r²SCAN gives SrAg2SnF8 [P2/m, no. 10] a highest phonon frequency of 585 cm-1, a highest longitudinal phonon frequency at gamma of 585 cm-1, a mean phonon frequency of 225 cm-1, a Debye temperature of the mean phonon frequency of 432 K, a widest phonon gap of 89 cm-1 and a zero point energy of 41.8 meV/atom.
r²SCAN predicts that Sc2Hf3N4 [P-3m1] has a highest phonon frequency of 604 cm-1, a mean phonon frequency of 328 cm-1, a Debye temperature of the mean phonon frequency of 630 K, a widest phonon gap of 53 cm-1, a zero point energy of 61.1 meV/atom and an isochoric specific heat at 298 K of 0.261 J/(g K).
r²SCAN gives Ag2PdP2O7 [C2/c] a highest phonon frequency of 1185 cm-1, a highest longitudinal phonon frequency at gamma of 1183 cm-1, a mean phonon frequency of 431 cm-1, a Debye temperature of the mean phonon frequency of 826 K, a widest phonon gap of 147 cm-1 and a zero point energy of 80.1 meV/atom.
r²SCAN predicts that MgSbF5 [P21/c, no. 14] has a highest phonon frequency of 607 cm-1, a highest longitudinal phonon frequency at gamma of 607 cm-1, a mean phonon frequency of 265 cm-1, a Debye temperature of the mean phonon frequency of 509 K, a widest phonon gap of 0 cm-1 and a zero point energy of 49.4 meV/atom.